Calculated properties

Cs3 Mo1 Na1 O8 W1 (space group #156) | WC (remark: doubtful: it includes the strain energy of another functional's geometry) | energy relative to the composition-weighted average of Cs3NaMo2O8 and Cs3NaW2O8 in their P-3m1 forms: 0.056 meV per atom